PBE0-D3(BJ) on r2SCAN+rVV10 geometries gives the reaction Sn-O + CH3OH → Sn-OCH3 + H-O of one molecule with one Sn-O bond in SnO₂ glass (one 2.09 Å bond screened for low product energy, nearest neighbours 6 O for the attacked Sn and 3 Sn for the leaving O, whose remaining bonds lie 106° and 124° from this one) (remark: a learned potential made the glass; a higher saddle may lie on the way) a calculated Γ-point band gap of the cell at the transition state of 3.12 eV.
PBE0-D3(BJ) on r2SCAN+rVV10 geometries gives the reaction Ga-O + HBr → Ga-Br + H-O of one molecule with one Ga-O bond in InGaZnO₄ glass (for one 2 Å Ga–O bond chosen for a low-energy transition state, attacked Ga bonded to 5 O, leaving O bonded to 2 Ga and 2 In at 93°, 100° and 121° to that bond) (remark: a learned potential made the glass) a calculated band gap at Γ of the host cell before the molecule is added of 3.34 eV.
r2SCAN+rVV10 predicts that the reaction Si-H + H2S → Si-SH + H2 of one molecule with one Si-H bond in hydrogenated amorphous silicon-carbon alloy (a-SiC:H) with 42 at.% H (model composition Si₄₀C₄₄H₆₀) (representative 1.48 Å bond, attacked Si with 1 H, 1 C and 2 Si neighbours, leaving H with 1 Si neighbours) (remark: the glass is a bond-switching model) has a calculated band gap at Γ of the host cell before the molecule is added of 3.16 eV, a calculated band gap Eg of the simulation cell (Γ point, pre-reactive complex) of 3.17 eV, a calculated Γ-point band gap of the cell at the transition state of 1.24 eV and a calculated supercell band gap at Γ in the product state of 2.93 eV.
PBE0-D3(BJ) on r2SCAN+rVV10 geometries gives the reaction Ga-O + H2S → Ga-SH + H-O of one molecule with one Ga-O bond in Ga₂O₃ glass (attack on Ga bonded to 5 O, cleaving one typical 1.85 Å bond to O that bridges 2 Ga at 126°) (remark: a learned potential made the glass) a calculated band gap at Γ of the host cell before the molecule is added of 4.52 eV and a calculated band gap Eg of the simulation cell (Γ point, pre-reactive complex) of 4.31 eV.
PBE0-D3(BJ) on r2SCAN+rVV10 geometries predicts that the reaction Si-N + H2 → Si-H + H-N of one molecule with one Si-N bond in Hf₂Si₂O₅N₂ glass (one representative bond, length 1.69 Å, reacting Si center with 2 O and 2 N neighbors, departing N with 3 Si at 120° and 151° relative to the bond) (remark: a learned potential made the glass; the attacked bond doesn't fully break) has a calculated Γ-point band gap of the cell at the transition state of 4.50 eV and a calculated supercell band gap at Γ in the product state of 4.75 eV.
PBE0-D3(BJ) on r2SCAN+rVV10 geometries predicts that the reaction Al-N + CH3OH → Al-OCH3 + H-N of one molecule with one Al-N bond in AlN glass (at one 1.9 Å bond picked for a low transition state, with the attacked Al bonded to 4 N, and the leaving N to 5 Al at angles of 85°, 96°, 104° and 133° to the bond) (remark: a learned potential made the glass; the attacked bond doesn't fully break) has a calculated Γ-point band gap of the cell at the transition state of 4.27 eV and a calculated supercell band gap at Γ in the product state of 4.27 eV.
PBE0-D3(BJ) on r2SCAN+rVV10 geometries gives the reaction Na-O + NH3 → Na-NH2 + H-O of one molecule with one Na-O bond in Na₂Si₂O₅ glass (single typical site, bond length 2.24 Å, first shell of target Na: 5 O, of leaving O: 1 Si and 3 Na, angles to the bond at O: 86°, 116°, 120°) (remark: a learned potential made the glass; the attacked bond doesn't fully break) a calculated supercell band gap at Γ in the product state of 4.85 eV.
PBE0-D3(BJ) on r2SCAN+rVV10 geometries predicts that the reaction Si-CH3 + CH3OH → Si-OCH3 + CH4 of one molecule with one Si-CH3 bond in porous organosilicate glass (SiCOH) with two methyl groups to three Si (modelled as Si27C18O45H54) (at one 1.84 Å bond picked for a low transition state, with the attacked Si bonded to 3 O and 1 C, and the leaving C to 3 H and 1 Si at angles of 111°, 111° and 112° to the bond) (remark: the glass is a bond-switching model) has a calculated band gap at Γ of the host cell before the molecule is added of 7.70 eV, a calculated band gap Eg of the simulation cell (Γ point, pre-reactive complex) of 6.65 eV, a calculated Γ-point band gap of the cell at the transition state of 6.58 eV and a calculated supercell band gap at Γ in the product state of 7.51 eV.
PBE0-D3(BJ) on r2SCAN+rVV10 geometries predicts that the reaction Si-C + CH3OH → Si-OCH3 + H-C of one molecule with one Si-C bond in non-crystalline silicon oxycarbide containing 9 atom % C but no H (simulation cell Si₄₂C₁₀O₆₄) (for cleavage of one typical Si–C bond of length 1.95 Å, Si center bound to 2 O and 2 C, departing C bound to 4 Si, angles at C of 96°, 103° and 127° to the bond) (remark: the glass is a bond-switching model) has a calculated band gap at Γ of the host cell before the molecule is added of 7.16 eV, a calculated band gap Eg of the simulation cell (Γ point, pre-reactive complex) of 6.96 eV, a calculated Γ-point band gap of the cell at the transition state of 6.91 eV and a calculated supercell band gap at Γ in the product state of 7.19 eV.
PBE0-D3(BJ) on r2SCAN+rVV10 geometries gives the reaction Sr-O + HF → Sr-F + H-O of one molecule with one Sr-O bond in amorphous SrTiO3 (at one 2.55 Å bond picked for a low transition state, with the attacked Sr bonded to 6 O, and the leaving O to 1 Ti and 3 Sr at angles of 93°, 100° and 143° to the bond) (remark: a learned potential made the glass; the molecule falls apart with no barrier; the attacked bond doesn't fully break) a calculated supercell band gap at Γ in the product state of 5.39 eV.
PBE0-D3(BJ) on r2SCAN+rVV10 geometries predicts that the reaction Zn-O + HF → Zn-F + H-O of one molecule with one Zn-O bond in amorphous ZnSnO3 (at one 1.99 Å bond picked as typical, with the attacked Zn bonded to 4 O, and the leaving O to 4 Zn at angles of 90°, 109° and 113° to the bond) (remark: a learned potential made the glass; the molecule falls apart with no barrier) has a calculated supercell band gap at Γ in the product state of 3.11 eV.
PBE0-D3(BJ) on r2SCAN+rVV10 geometries gives the reaction Ge-Ge + H2O → Ge-OH + H-Ge of one molecule with one Ge-Ge bond in GeSe glass (selected typical bond: 2.5 Å, target Ge coordination: 2 Se and 2 Ge, leaving Ge coordination: 2 Se and 2 Ge, angles to the bond at the leaving atom: 92°, 99°, 144°) (remark: a learned potential made the glass) a calculated band gap at Γ of the host cell before the molecule is added of 1.97 eV, a calculated band gap Eg of the simulation cell (Γ point, pre-reactive complex) of 1.94 eV, a calculated Γ-point band gap of the cell at the transition state of 2.05 eV and a calculated supercell band gap at Γ in the product state of 2.02 eV.
PBE0-D3(BJ) on r2SCAN+rVV10 geometries gives the reaction W-O + HF → W-F + H-O of one molecule with one W-O bond in amorphous WO3 (at one 1.71 Å bond picked for a low transition state, with the attacked W bonded to 5 O, and the leaving O to 1 W) (remark: a learned potential made the glass; its cells are open ones, with large voids; the attacked bond doesn't fully break; a higher saddle may lie on the way) a calculated Γ-point band gap of the cell at the transition state of 4.39 eV.